Computed values

Within r2SCAN+rVV10, HCOOH on unpassivated, bare Mo(110) (coverage 0.89 per nm², intact) is found to have a shortest bond from adsorbate O to surface Mo of 2.13 Å, a shortest bond from adsorbate C to surface Mo of 2.20 Å, a largest change in C-O bond length on adsorption of 0.215 Å, a largest change in C-H bond length on adsorption of -0.004 Å and a largest change in O-H bond length on adsorption of 0.001 Å.